Relaxed structures from a DFT study of an O vacancy near the interface of HfO2 on GaAs(110)

They can include metastable forms and reference structures, such as a clean host or a free molecule. Learned potentials proposed many of the starting structures, and made any amorphous part.

A periodic cell (As96Ga96H8Hf78O155), relaxed in HSE06:
433
Lattice="11.3358 12.0234 0 -11.3358 12.0234 0 -0.0142 0.5917 27.5038" pbc="T T T"
As -4.274 12.155 0.01
Ga -3.11 14.315 0.13
Ga 8.216 14.305 0.065
As -10.098 12.146 0.279
As 1.255 12.14 0.322
As -4.427 16.414 0.303
As 6.906 16.402 0.275
As 1.328 4.05 0.443
Ga -8.507 14.078 0.432
Ga 2.832 14.085 0.436
As 1.321 16.077 0.427
Ga -2.637 10.382 0.485
Ga 8.696 10.392 0.455
Ga -2.824 6.167 0.631
Ga -8.693 10.169 0.562
Ga 2.664 10.162 0.582
Ga -2.821 18.208 0.63
As 1.291 8.09 0.728
As -3.996 8.321 0.656
As 7.34 8.332 0.655
As 1.262 20.125 0.696
Ga 2.629 6.04 0.8
Ga 2.609 18.078 0.786
As -1.525 2.179 2.178
Ga -5.487 12.214 2.204
Ga 5.85 12.218 2.191
As -1.515 14.205 2.208
Ga 0.019 0.235 2.387
As -7.028 10.246 2.361
As 4.317 10.247 2.376
Ga 0.017 12.251 2.416
As -7.037 14.145 2.416
As 4.299 14.147 2.417
Ga -5.675 16.201 2.42
Ga 5.66 16.201 2.404
Ga -0.025 4.081 2.468
As 4.322 6.213 2.505
Ga -5.635 8.243 2.507
Ga 5.705 8.243 2.51
Ga -0.02 16.115 2.462
As 4.315 18.238 2.49
As -1.378 22.28 2.54
As -1.381 6.136 2.572
As -1.378 10.25 2.567
As -1.377 18.167 2.566
Ga -0.084 8.2 2.71
Ga -0.083 20.231 2.698
As 7.08 12.192 4.345
Ga -2.817 14.177 4.314
Ga 8.518 14.179 4.291
As 1.463 4.147 4.428
Ga -8.458 10.237 4.398
Ga 2.871 10.235 4.403
As -9.901 12.231 4.415
As -4.256 12.191 4.36
As 1.435 12.232 4.437
Ga -8.415 14.179 4.447
Ga 2.922 14.18 4.449
As -4.256 16.168 4.428
As 1.47 16.175 4.414
As 7.076 16.169 4.42
Ga -2.859 6.146 4.517
Ga 2.856 6.18 4.484
As -4.228 8.19 4.507
As 7.108 8.192 4.505
Ga -2.838 10.217 4.521
Ga 8.5 10.218 4.498
Ga -2.859 18.173 4.508
Ga 2.865 18.207 4.487
As 1.476 20.231 4.55
As 1.47 8.205 4.561
As -1.405 2.165 6.33
As -1.402 14.195 6.347
Ga 0.027 0.171 6.441
Ga 0.033 4.155 6.428
As -7.072 10.193 6.429
As 4.253 10.195 6.43
Ga -5.641 12.185 6.386
Ga 5.69 12.183 6.369
Ga 0.036 16.188 6.406
As -1.396 6.161 6.485
As 4.278 6.166 6.481
Ga -5.652 8.188 6.494
Ga 0.016 8.177 6.537
Ga 5.67 8.19 6.483
As -1.388 10.189 6.504
Ga 0.025 12.201 6.464
As -7.062 14.178 6.482
As 4.276 14.179 6.481
Ga -5.65 16.178 6.453
Ga 5.686 16.179 6.453
As -1.392 18.193 6.469
As 4.283 18.195 6.494
Ga 0.026 20.204 6.529
As -1.387 22.209 6.484
Ga 8.515 14.182 8.341
As 1.453 4.157 8.435
Ga -8.48 10.182 8.449
Ga 2.824 10.185 8.439
As -4.212 12.168 8.381
As 7.114 12.161 8.364
Ga -2.811 14.188 8.364
As 1.463 16.197 8.399
Ga -2.817 6.156 8.489
Ga 2.861 6.165 8.484
As -4.224 8.178 8.494
As 1.44 8.156 8.521
As 7.092 8.181 8.482
Ga -2.784 10.17 8.525
Ga 8.543 10.163 8.498
As -9.917 12.172 8.477
As 1.41 12.189 8.502
Ga -8.484 14.16 8.485
Ga 2.85 14.172 8.482
As -4.236 16.183 8.455
As 7.093 16.18 8.463
Ga -2.822 18.193 8.463
Ga 2.881 18.195 8.515
As 1.454 20.186 8.519
As -1.363 2.165 10.322
Ga 5.654 12.149 10.329
Ga 0.057 4.164 10.438
Ga -5.628 12.151 10.375
As -1.362 14.211 10.351
Ga -5.692 16.167 10.445
Ga 0.063 16.204 10.384
As -1.403 6.139 10.494
As 4.266 6.165 10.493
Ga 0.05 8.112 10.548
Ga -5.638 8.195 10.5
Ga 5.641 8.208 10.467
As -1.329 10.135 10.531
As -7.099 10.175 10.469
As 4.183 10.184 10.46
As -7.075 14.146 10.493
As 4.251 14.16 10.492
Ga 5.648 16.181 10.469
As -1.411 18.175 10.462
As 4.28 18.209 10.547
Ga 0.061 20.134 10.54
As -1.351 22.145 10.518
Ga 0.015 24.189 10.511
Ga 0.023 12.19 10.56
As -3.996 12.121 12.236
As 7.231 12.12 12.205
Ga 8.431 14.232 12.183
Ga -2.841 14.272 12.274
As 1.526 16.165 12.348
As 1.497 4.13 12.446
Ga -2.962 18.206 12.368
Ga -2.871 6.176 12.466
As -4.26 8.183 12.521
As 6.99 8.186 12.493
Ga 8.551 10.08 12.509
Ga -8.569 10.156 12.472
Ga 2.7 10.156 12.467
As -4.32 16.188 12.462
As 7.056 16.192 12.476
Ga 2.93 6.151 12.565
As 1.411 8.081 12.587
Ga -2.678 10.05 12.576
As -9.923 12.194 12.56
Ga -8.402 14.129 12.585
Ga 2.903 14.122 12.576
As 1.477 20.091 12.573
As 1.362 12.206 12.653
Ga 2.997 18.117 12.681
Ga -5.617 12.044 13.939
Ga 5.624 12.054 13.938
As -1.429 2.173 14.155
Ga -0.132 4.318 14.234
As -1.321 14.321 14.221
Ga -0.003 16.484 14.174
As -7.162 10.187 14.392
As 4.09 10.194 14.397
As -1.657 18.236 14.399
Ga -0.138 20.183 14.414
As -1.55 6.252 14.528
Ga -5.68 8.197 14.545
Ga 5.538 8.207 14.521
Ga -0.096 24.199 14.521
As -6.971 14.024 14.561
As 4.311 14.036 14.571
Ga -5.664 16.143 14.552
Ga 5.722 16.077 14.567
As -1.486 22.205 14.649
As 4.173 6.109 14.7
As -1.311 10.042 14.708
Ga -0.192 12.202 14.677
Ga 0.306 8.047 14.84
As 4.344 18.13 14.78
H 8.882 14.183 15.266
H -2.36 14.382 15.322
O 1.125 17.056 15.478
O -4.85 11.641 15.629
O 6.388 11.658 15.614
H -4.788 8.442 15.801
H 6.49 8.365 15.752
O 0.743 4.182 15.944
O 7.069 15.95 16.032
O -4.323 16.16 15.97
O 0.414 0.843 16.296
O 0.388 20.035 16.308
Hf -6.969 11.901 16.575
Hf 4.281 11.876 16.633
O 0.052 12.778 16.555
Hf -2.98 5.423 16.728
Hf 1.723 5.962 16.718
Hf -3.013 17.653 16.725
Hf 1.548 18.28 16.856
Hf -0.277 2.736 17.008
O -1.96 3.798 17.201
O -2.695 19.903 17.174
O -2.777 8.089 17.255
O -2.277 15.859 17.313
Hf -1.149 21.098 17.282
O -4.783 6.201 17.429
Hf -1.243 9.238 17.359
O -8.612 10.75 17.433
Hf 7.143 11.52 17.398
Hf -4.168 11.636 17.446
O -5.449 13.264 17.437
O -4.826 18.327 17.427
O 2.682 10.722 17.505
O -8.156 13.187 17.525
O 3.006 13.206 17.451
O 3.02 4.765 17.572
O 3.165 7.354 17.635
O 5.681 13.1 17.56
O 3.213 19.513 17.609
O 8.297 13.214 17.661
Hf -0.933 14.386 17.69
Hf 6.844 14.695 17.669
Hf -4.336 14.909 17.662
O 2.866 16.941 17.729
O 5.29 10.414 17.762
O -5.988 10.542 17.784
O 8.937 10.624 17.772
O -2.796 13.365 17.808
O 5.042 15.763 17.847
O -2.371 10.775 17.871
Hf -10.009 12.24 18.035
O -6.134 15.83 17.951
Hf 4.634 17.939 17.976
O 0.45 5.805 18.088
Hf 4.669 5.914 18.072
Hf 1.265 12.198 18.096
O 0.226 17.627 18.117
O 1.32 2.618 18.177
O 1.06 14.529 18.233
Hf 3.189 15.035 18.39
Hf 3.654 9.238 18.483
Hf -7.666 9.296 18.46
Hf -7.944 14.964 18.464
O 0.029 22.634 18.623
O -2.553 5.965 18.655
O 0.078 10.46 18.659
O -2.616 18.008 18.732
O -0.466 1.228 18.81
Hf -3.938 7.549 18.87
Hf -3.949 19.582 18.924
O -0.737 8.025 19.026
O -0.692 20.085 19.039
O -6.087 7.733 19.175
O 5.228 7.717 19.225
O -0.522 12.999 19.184
Hf 9.403 11.976 19.337
O -4.141 11.847 19.544
O 7.281 11.768 19.503
O 7.167 15.269 19.626
Hf -0.749 5.999 19.656
Hf -2.079 11.834 19.675
O -4.143 15.286 19.717
O -0.922 15.511 19.709
Hf -0.803 18.092 19.676
O -0.755 3.788 19.794
O -3.759 9.291 19.809
O 2.103 21.18 19.827
O 2.129 9.075 19.872
O 7.592 9.232 19.871
O -9.38 12.774 19.947
O 1.933 12.738 20.002
O -6.455 17.262 20.038
O 4.919 17.26 19.967
O 2.357 3.793 20.061
O -6.906 14.147 20.117
O 4.345 14.185 20.056
O 2.262 15.788 20.072
O 4.198 10.331 20.202
O -7.145 10.355 20.208
Hf 0.111 21.363 20.348
Hf 0.733 2.537 20.352
Hf 0.137 9.209 20.359
Hf 0.72 14.475 20.458
Hf 6.279 10.51 20.64
Hf -5.087 10.479 20.676
Hf -2.507 3.524 20.849
O -4.11 6.856 20.803
O 9.039 13.428 20.815
O -4.114 18.825 20.823
O -2.427 13.34 21.048
Hf -5.766 15.504 21.044
Hf -2.532 15.485 20.977
Hf 5.544 15.508 20.954
O -1.289 22.803 20.972
O 0.676 6.415 21.078
O -1.244 10.657 21.076
O 0.66 18.406 21.081
O -1.973 5.444 21.208
O -1.946 17.388 21.239
Hf 5.249 18.84 21.226
Hf 5.249 6.834 21.288
Hf -7.869 12.632 21.272
Hf 3.484 12.659 21.263
O 3.271 19.124 21.401
O 3.285 7.105 21.47
Hf 2.302 5.195 21.577
O 5.402 12.121 21.619
Hf 2.269 17.205 21.569
O -1.261 20.174 21.603
O -1.278 8.114 21.681
Hf 3.111 9.198 21.747
O -5.957 12.095 21.672
Hf 3.098 21.207 21.714
O -6.068 8.839 21.873
O 5.277 8.843 21.897
O 0.213 1.348 21.994
O 0.963 3.734 22.111
O 0.159 13.348 22.111
O 0.903 15.75 22.138
O 7.23 16.387 22.074
O 1.129 8.965 22.233
O 4.124 16.334 22.244
O -4.111 16.378 22.168
O 1.11 21.012 22.185
O -3.809 10.876 22.349
O 7.496 10.867 22.342
O -7.203 16.317 22.301
Hf -3.184 6.328 22.577
O -8.316 11.073 22.562
O 3.054 11.095 22.57
O -8.412 13.906 22.633
O 2.886 13.932 22.606
Hf -3.192 18.32 22.61
Hf 9.711 12.966 22.72
O 5.93 14.365 22.695
Hf -2.155 21.673 22.664
O -1.998 3.038 22.761
Hf -2.132 9.623 22.755
O -5.388 14.35 22.761
Hf -1.657 12.971 22.929
O -2 15.071 22.91
Hf 0.196 19.325 23.025
Hf 0.205 7.283 23.059
O -5.464 6.535 23.16
O -5.453 18.556 23.2
O -3.603 8.316 23.328
O -3.588 20.33 23.298
O 1.802 5.943 23.395
Hf -5.074 12.285 23.432
Hf 6.265 12.301 23.394
O 1.798 17.98 23.382
O -1.355 6.106 23.611
O -1.359 18.149 23.611
Hf 0.98 2.437 23.703
O 10.049 11.195 23.7
O -1.295 11.182 23.819
Hf 0.966 14.467 23.763
Hf -5.555 8.659 23.905
Hf 5.816 8.692 23.916
O -7.826 8.849 23.931
O 7.952 13.192 23.934
Hf 7.621 15.228 23.938
O 3.537 8.885 23.961
Hf -7.104 15.076 24.018
Hf 4.239 15.091 23.961
O -3.418 13.185 24.083
Hf -3.728 15.226 24.058
O -1.103 20.687 24.126
O -1.088 8.633 24.192
O -5.813 10.612 24.305
O 5.551 10.639 24.322
O -0.618 1.478 24.507
O -3.52 5.343 24.451
O -6.737 12.986 24.526
O 4.598 13.003 24.478
O -3.52 17.379 24.507
Hf -7.928 11.4 24.552
Hf 3.432 11.396 24.562
O -9.624 12.464 24.655
O 1.733 12.454 24.688
O -0.599 13.503 24.651
O 2.416 3.246 24.846
O 4.012 5.056 24.831
O 2.438 15.277 24.845
O 4.022 17.084 24.799
O 0.184 4.27 24.884
O 0.193 16.297 24.884
O 5.953 15.578 24.978
O -5.404 15.59 25.053
O 0.851 19.351 25.14
O 0.878 7.309 25.175
Hf -5.519 17.736 25.225
Hf 5.838 17.715 25.182
Hf 2.025 5.278 25.291
Hf 2.038 17.307 25.274
O 0.935 21.938 25.308
Hf -0.059 23.735 25.333
Hf -1.522 5.119 25.356
O 0.955 9.893 25.352
Hf -0.013 11.692 25.425
Hf -1.51 17.158 25.367
O -5.637 7.629 25.552
O 5.707 7.658 25.563
O -2.516 3.392 25.745
Hf 2.546 8.565 25.677
Hf 2.517 20.592 25.652
O -2.501 15.442 25.816
Hf -0.633 20.643 26.029
Hf -0.606 8.592 26.09
O -7.942 10.334 26.299
O 3.414 10.338 26.323
O 3.109 6.799 26.428
O 3.081 18.828 26.406
O -1.357 22.503 26.543
O -1.601 6.799 26.569
O -1.322 10.451 26.614
O -1.607 18.849 26.554
H -7.448 14.648 26.788
H 3.886 14.647 26.792
H -4.909 8.855 26.963
H 6.42 8.859 26.969
As 7.033 12.742 27.486

A periodic cell (As96Ga96H8Hf78O155, charge -1, net moment 1 μB), relaxed in HSE06:
433
Lattice="11.3358 12.0234 0 -11.3358 12.0234 0 -0.0142 0.5917 27.5038" pbc="T T T"
As -4.296 12.137 0.007
Ga -3.148 14.306 0.093
Ga 8.224 14.297 0.077
As -10.096 12.126 0.31
As 1.232 12.128 0.321
As -4.464 16.405 0.271
As 6.907 16.391 0.271
As 1.299 4.037 0.414
Ga -8.524 14.072 0.436
Ga 2.82 14.065 0.44
As 1.324 16.065 0.434
Ga -2.645 10.37 0.473
Ga 8.698 10.372 0.461
Ga -2.825 6.159 0.623
Ga -8.682 10.152 0.576
Ga 2.643 10.154 0.594
Ga -2.839 18.182 0.613
As 1.27 8.074 0.725
As -4.002 8.311 0.661
As 7.33 8.317 0.654
As 1.281 20.103 0.716
Ga 2.609 6.019 0.785
Ga 2.625 18.057 0.792
As -1.525 2.17 2.184
Ga -5.502 12.21 2.208
Ga 5.843 12.208 2.186
As -1.544 14.2 2.192
Ga 0.008 0.218 2.407
As -7.033 10.236 2.38
As 4.3 10.241 2.383
Ga -0.007 12.25 2.413
As -7.057 14.141 2.423
As 4.29 14.137 2.416
Ga -5.693 16.196 2.407
Ga 5.657 16.19 2.397
Ga -0.027 4.076 2.466
As 4.293 6.202 2.505
Ga -5.638 8.234 2.516
Ga 5.683 8.231 2.505
Ga -0.04 16.104 2.455
As 4.316 18.226 2.5
As -1.391 6.127 2.571
As -1.392 10.241 2.561
As -1.401 18.155 2.559
As -1.39 22.263 2.552
Ga -0.095 8.191 2.716
Ga -0.094 20.215 2.697
As 7.066 12.185 4.34
Ga -2.838 14.178 4.307
Ga 8.507 14.17 4.29
As 1.447 4.142 4.44
Ga -8.475 10.227 4.409
Ga 2.851 10.232 4.41
As -9.915 12.223 4.435
As -4.272 12.188 4.363
As 1.413 12.231 4.433
Ga 2.904 14.177 4.443
As -4.283 16.165 4.426
As 1.448 16.171 4.409
As 7.066 16.16 4.415
Ga -2.871 6.138 4.517
Ga 2.838 6.176 4.5
As -4.238 8.184 4.514
As 7.081 8.184 4.505
Ga -2.851 10.213 4.52
Ga 8.479 10.207 4.502
Ga -8.43 14.174 4.459
Ga -2.881 18.167 4.506
Ga 2.848 18.199 4.483
As 1.451 8.201 4.576
As 1.456 20.222 4.554
As -1.42 2.162 6.327
As -1.43 14.195 6.344
Ga 0.015 4.155 6.448
As -7.091 10.191 6.44
As 4.227 10.193 6.438
Ga -5.659 12.183 6.391
Ga 5.667 12.181 6.356
Ga 0.009 16.188 6.399
Ga 5.67 16.178 6.443
Ga 0.006 0.166 6.46
As -1.416 6.159 6.489
As 4.248 6.164 6.51
Ga -5.667 8.186 6.499
Ga 5.643 8.186 6.486
As -1.408 10.188 6.508
Ga 0.002 12.202 6.463
As -7.083 14.176 6.497
As 4.255 14.18 6.473
Ga -5.675 16.179 6.461
As -1.423 18.191 6.472
As 4.267 18.194 6.485
Ga -0.002 20.201 6.527
As -1.415 22.205 6.49
Ga -0.005 8.174 6.559
As 7.082 12.166 8.349
Ga 8.494 14.186 8.33
Ga 2.784 10.175 8.444
As -4.239 12.167 8.388
Ga -2.839 14.188 8.367
As 1.437 16.201 8.385
As 1.424 4.16 8.47
Ga -2.829 6.163 8.501
Ga 2.834 6.165 8.531
As -4.241 8.184 8.499
As 7.053 8.179 8.49
Ga -8.505 10.188 8.46
Ga -2.797 10.173 8.538
Ga 8.506 10.166 8.5
As -9.942 12.178 8.502
As 1.384 12.189 8.499
Ga -8.511 14.168 8.502
Ga 2.821 14.174 8.47
As -4.27 16.183 8.471
As 7.076 16.188 8.451
Ga -2.856 18.193 8.472
Ga 2.852 18.202 8.495
As 1.428 20.192 8.509
As 1.402 8.152 8.557
As -1.394 2.181 10.315
Ga 5.575 12.124 10.281
As -1.377 14.206 10.341
Ga -5.669 12.169 10.378
Ga 0.037 16.206 10.37
Ga 5.609 16.196 10.438
Ga 0.042 4.174 10.496
As -1.411 6.156 10.508
Ga -5.662 8.209 10.502
Ga 5.588 8.198 10.471
As -7.135 10.188 10.484
As 4.119 10.166 10.473
As -7.121 14.156 10.519
As 4.218 14.166 10.474
Ga -5.731 16.173 10.47
As -1.434 18.18 10.463
As 4.248 18.226 10.517
Ga 0.029 20.146 10.524
As -1.372 22.159 10.505
Ga -0.014 24.209 10.543
As 4.21 6.156 10.572
Ga 0.044 8.13 10.626
As -1.359 10.142 10.553
Ga 0.01 12.183 10.569
As 7.164 12.08 12.115
Ga 8.307 14.201 12.098
As -4.039 12.14 12.223
Ga -2.855 14.27 12.264
As 1.494 16.178 12.329
As 7.011 16.217 12.433
Ga -2.969 18.22 12.384
Ga -2.901 6.193 12.458
As -4.276 8.213 12.513
As 6.975 8.19 12.467
Ga 8.531 10.076 12.488
Ga -8.627 10.186 12.484
Ga 2.669 10.161 12.527
As -4.316 16.194 12.463
As 1.436 4.13 12.568
Ga -2.697 10.096 12.621
As -9.99 12.216 12.631
Ga -8.445 14.142 12.625
Ga 2.874 14.13 12.565
Ga 2.945 18.147 12.631
As 1.43 20.114 12.555
Ga 2.86 6.174 12.684
As 1.364 8.102 12.716
As 1.334 12.221 12.667
Ga -5.652 12.077 13.935
Ga 5.631 12.08 13.901
As -1.628 2.022 14.05
Ga -0.397 4.079 14.215
As -1.344 14.344 14.213
Ga -0.037 16.496 14.159
As -7.197 10.22 14.387
As 4.115 10.223 14.427
As -1.696 18.236 14.44
Ga -0.177 20.172 14.405
As -1.548 6.193 14.512
Ga -5.721 8.225 14.513
Ga 5.601 8.258 14.53
As 4.321 14.076 14.532
Ga -5.657 16.18 14.541
Ga 5.654 16.171 14.504
Ga 11.135 12.147 14.612
As -6.981 14.063 14.588
As -1.293 10.032 14.663
Ga -0.26 12.203 14.682
As 4.251 18.195 14.732
As -1.554 22.161 14.654
As 4.248 6.156 14.79
Ga 0.435 7.793 15.082
H 8.738 14.191 15.194
H -2.399 14.441 15.296
O 1.132 17.047 15.436
O 6.471 11.697 15.549
O -4.891 11.634 15.618
H 6.599 8.393 15.725
H -4.816 8.451 15.766
O 6.983 16.174 15.93
O 0.262 3.703 16.033
O -4.433 16.28 16.094
O 0.427 20.047 16.289
O 0.144 0.706 16.439
Hf 1.315 5.31 16.479
O 0.079 12.815 16.538
Hf -6.97 11.88 16.595
Hf 4.385 11.97 16.609
Hf -3.047 5.612 16.695
Hf -3.046 17.734 16.823
Hf 1.583 18.273 16.8
O -2.757 8.034 17.209
O -2.628 19.967 17.215
O -2.323 3.854 17.31
Hf -1.213 9.207 17.288
Hf 7.302 11.721 17.306
O -2.295 15.891 17.317
Hf -1.034 21.124 17.316
O 2.95 4.645 17.37
O -4.821 6.327 17.43
Hf -4.132 11.654 17.406
O -5.457 13.251 17.438
O 5.864 13.271 17.424
Hf -0.834 2.444 17.477
O -8.609 10.726 17.471
O 2.765 10.802 17.491
O -8.231 13.158 17.479
O 3.087 13.264 17.452
O 8.528 13.408 17.503
Hf 6.958 14.92 17.594
O -4.797 18.508 17.62
O 3.235 19.522 17.637
O 9.019 10.698 17.74
O -2.789 13.385 17.732
Hf -0.914 14.418 17.668
Hf -4.342 14.9 17.664
O 2.899 16.954 17.694
Hf 4.658 5.818 17.786
O -5.964 10.536 17.806
O 5.397 10.613 17.763
O -2.357 10.764 17.82
O 5.103 15.845 17.867
O 0.324 5.61 18.042
O 3.669 7.481 17.997
O 0.258 17.588 18.046
Hf 4.638 17.977 18.022
Hf -10.063 12.2 18.055
Hf 1.318 12.229 18.06
O -6.193 15.746 18.088
O 1.15 2.433 18.234
O 1.098 14.537 18.219
Hf -8.058 14.916 18.433
Hf 3.236 15.068 18.384
Hf -7.64 9.298 18.497
Hf 3.809 9.406 18.543
O 0.077 10.479 18.635
O -2.577 6.035 18.675
O 0.065 22.459 18.681
O -2.574 18.053 18.777
Hf -3.923 7.606 18.899
O -0.671 7.996 18.964
O 10.795 12.98 19.014
Hf -3.731 19.804 19.017
O -0.669 19.992 19.052
O -6.065 7.782 19.236
O -0.504 13.021 19.151
O 7.289 11.783 19.412
O 5.666 8.479 19.531
O -4.084 11.839 19.506
O -0.865 3.524 19.618
Hf -0.772 6.019 19.615
Hf 9.36 11.648 19.592
Hf -2.011 11.787 19.626
O 7.189 15.263 19.64
O -4.109 15.276 19.679
O -0.884 15.538 19.693
Hf -0.74 17.977 19.653
O 2.175 9.16 19.885
O -3.668 9.311 19.853
O -6.38 17.482 19.938
O 2.166 21.111 19.885
O 2.296 3.839 19.973
O 8.099 9.449 20.041
O -9.366 12.738 19.978
O 1.968 12.746 19.981
O 4.379 14.188 20.035
O 4.928 17.284 19.989
O -6.96 14.178 20.118
O 2.287 15.806 20.057
O -7.131 10.381 20.235
Hf 0.19 9.193 20.303
O 4.152 10.538 20.256
Hf 0.746 2.467 20.389
Hf 0.764 14.461 20.444
Hf 0.186 21.2 20.402
Hf 6.326 10.438 20.576
Hf -5.057 10.504 20.649
O -4.068 6.841 20.801
O -4.004 18.945 20.839
Hf -2.508 3.409 20.871
O 8.979 13.284 20.919
Hf 5.567 15.502 20.949
Hf -5.795 15.626 20.888
O 0.702 6.456 21
O -1.2 10.622 21.046
O -2.381 13.32 21.009
Hf -2.521 15.467 20.959
O 0.708 18.415 21.054
O -1.059 22.721 21.142
O -1.901 5.321 21.172
Hf 5.325 7.041 21.187
Hf 3.566 12.605 21.206
O -1.902 17.353 21.246
Hf -7.837 12.626 21.266
Hf 5.286 18.852 21.254
Hf 2.322 5.245 21.504
O 3.345 7.172 21.466
O 3.318 19.11 21.465
O -1.283 8.058 21.641
O -5.909 12.114 21.625
O 5.51 12.092 21.567
Hf 2.307 17.2 21.575
O -1.227 20.096 21.675
Hf -8.189 9.178 21.766
Hf 3.096 9.255 21.777
O -6.025 8.851 21.887
O 0.198 1.342 22.041
O 5.263 8.996 21.987
O 0.967 3.745 22.059
O 0.174 13.338 22.09
O 0.942 15.731 22.13
O -4.112 16.409 22.094
O 7.266 16.371 22.082
O 1.12 8.981 22.224
O -7.235 16.313 22.189
O 4.151 16.318 22.242
O -3.788 10.874 22.331
O 7.576 10.877 22.33
O 1.176 20.943 22.254
Hf -3.126 6.285 22.546
O -8.266 11.075 22.592
O 3.082 11.133 22.605
O -8.445 13.906 22.604
O 2.93 13.898 22.576
Hf -3.152 18.319 22.592
Hf -2.115 9.607 22.707
O 5.964 14.35 22.677
O -5.385 14.392 22.676
Hf -2.114 21.637 22.7
O -1.978 3 22.797
Hf 9.713 12.922 22.811
Hf -1.649 12.969 22.904
O -2.011 15.063 22.887
Hf 0.214 7.284 23.025
O -5.447 18.614 23.116
Hf 0.218 19.28 23.067
O -5.425 6.525 23.167
O 1.797 5.94 23.333
O -3.567 8.292 23.307
Hf -5.061 12.303 23.397
Hf 6.307 12.279 23.366
O 1.808 17.937 23.392
O -3.564 20.331 23.35
O -1.321 6.079 23.587
O -1.344 18.103 23.632
Hf 0.975 2.458 23.7
Hf 1.014 14.423 23.739
O -1.29 11.173 23.789
O -1.292 23.186 23.796
Hf -5.496 8.673 23.914
Hf 5.848 8.71 23.944
Hf -7.103 15.093 23.905
Hf 4.257 15.065 23.941
O -7.771 8.847 23.96
O 3.524 8.937 23.996
O 7.956 13.183 23.997
Hf -3.765 15.239 23.987
Hf 7.637 15.218 23.958
O -3.419 13.199 24.051
O -1.07 8.624 24.154
O -1.067 20.646 24.163
O -5.765 10.629 24.308
O -3.485 5.333 24.445
O 5.598 10.653 24.361
O -6.721 13.007 24.468
O 4.639 13.002 24.469
O -3.537 17.366 24.47
O -0.581 1.463 24.562
Hf -7.891 11.406 24.573
Hf 3.473 11.399 24.584
O -0.578 13.493 24.622
O 4.007 5.089 24.709
O -9.591 12.443 24.688
O 1.75 12.438 24.698
O 2.445 3.25 24.816
O 0.204 4.257 24.847
O 2.464 15.256 24.834
O 4.037 17.076 24.794
O 0.21 16.269 24.904
O -5.434 15.591 25.002
O 5.964 15.574 24.973
O 0.889 7.297 25.146
Hf -5.527 17.738 25.149
Hf 2.042 5.285 25.239
Hf 5.852 17.711 25.166
O 0.889 19.319 25.167
Hf -1.501 5.11 25.349
Hf 2.056 17.282 25.287
O 0.959 21.909 25.342
O 0.95 9.881 25.356
Hf -0.013 11.683 25.405
Hf -1.504 17.11 25.371
Hf -0.019 23.715 25.381
O -5.594 7.626 25.549
O 5.679 7.635 25.56
Hf 2.546 8.567 25.694
Hf 2.549 20.579 25.666
O -2.493 3.394 25.764
O -2.533 15.42 25.789
Hf -0.609 8.586 26.061
Hf -0.608 20.611 26.064
O -7.915 10.326 26.32
O 3.102 6.774 26.413
O 3.413 10.337 26.35
O 3.115 18.813 26.422
O -1.601 6.795 26.552
O -1.336 10.438 26.589
O -1.601 18.811 26.559
O -1.33 22.465 26.588
H -7.467 14.635 26.799
H 3.875 14.613 26.798
H -4.923 8.841 26.975
H 6.409 8.857 26.968
As 7.039 12.731 27.49
